Calculated properties

crystal; space group; system; theory; remark; result
CsRbCd2P2; P-3m1; neutral Cd-on-P antisite, 24-atom cell; DFT (r2SCAN); doubtful: the moment doesn't fit the electron count, so bands are partly filled on this k-mesh; "M_tot per cell 1.111 μB; largest single-site spin moment (m_max) 0.096 μB"
Ga2SeS; -; neutral Se_Ga (next to 1 Ga, 1 S and 2 Se) in a sheet, 32-atom cell; DFT-PBEsol; -; "M_tot per cell 1 μB; largest single-site spin moment (m_max) 0.327 μB"
triclinic Ga2Al2NP3; P1, No. 1; neutral V_P (site 2 of 3), 32-atom cell; MS-PBEl; doubtful: the moment doesn't fit the electron count, so bands are partly filled on this k-mesh; "M_tot per cell 0.778 μB; largest single-site spin moment (m_max) 0.091 μB"
n = 2 Ruddlesden–Popper Sr3Ti2O7; -; Bi_Sr (12-fold site), 1 in 6; SCAN; doubtful: the moment doesn't fit the electron count, so bands are partly filled on this k-mesh; "M_tot per cell 0.749 μB; largest single-site spin moment (m_max) 0.180 μB"
RbCaVCl6; P312; neutral Ca interstitial, 27-atom cell; hybrid DFT (HSE06); -; M_tot per cell 8 μB
scheelite-type ZrSiO4; -; Ir_Si, 25% Ir; N12; -; "M_tot per cell 1 μB; largest single-site spin moment (m_max) 0.597 μB"
3R-MoS2; R3m, No. 160; Si_Mo, 1 in 12; r2SCAN+D3(BJ); -; "M_tot per cell 2 μB; largest single-site spin moment (m_max) 0.283 μB"
Rb2ZnPo2; Ibam; Ga substituting for Zn, 1 in 6; DFT (r2SCAN); -; "M_tot per cell 1 μB; largest single-site spin moment (m_max) 0.178 μB"
rhombohedral MgSnF6; R-3, No. 148; Sb_Sn, 1 in 4; DFT-PBEsol; -; M_tot per cell 1 μB
rhombohedral Hg2Zn3S3Se2; R3m, No. 160; neutral Zn_i, 40-atom cell; DFT (LDA); -; "M_tot per cell 0.000 μB; largest single-site spin moment (m_max) 0.000 μB"
monoclinic Ga2O3; -; Fe_Ga (6-fold site), 1 in 16; r2SCAN+rVV10; -; "M_tot per cell 5 μB; largest single-site spin moment (m_max) 4.047 μB"
Ra2AuInO4; P4/mmm; Mg substituting for Au, 1 in 4; BEEF-vdW; -; "M_tot per cell 0.927 μB; largest single-site spin moment (m_max) 0.044 μB"
orthorhombic MgZn4O5; Immm, No. 71; Ni_Zn (site 2 of 2), 1 in 20; r2SCAN+rVV10; -; "M_tot per cell 2 μB; largest single-site spin moment (m_max) 1.665 μB"
cubic Na3NbSe4; I-43m, No. 217; neutral Nb_Na, 32-atom cell; r2SCAN+D3(BJ); -; "M_tot per cell 2 μB; largest single-site spin moment (m_max) 1.204 μB"
monoclinic ReI3; P2_1/m, No. 11; Mo_Re (7-fold site), 1 in 6; r2SCAN+rVV10; -; "M_tot per cell 1 μB; largest single-site spin moment (m_max) 0.382 μB"
trigonal CdZn3S2Te2; P3m1, No. 156; As_Te (site 1 of 2), 1 in 8; r2SCAN+D4; doubtful: the moment doesn't fit the electron count, so bands are partly filled on this k-mesh; "M_tot per cell 0.556 μB; largest single-site spin moment (m_max) 0.092 μB"